HSE06+BSE gives MgSrBa2S4 [P2/m, no. 10] a refractive index at 589 nm with excitons of 2.491.

HSE06+BSE gives SnZrO4 [P-421m, no. 113] (2 + 2 superlattice) a refractive index at 589 nm with excitons of 2.100.

HSE06+BSE predicts that MgSrPH [P-6m2, no. 187] has a refractive index at 589 nm with excitons of 3.131.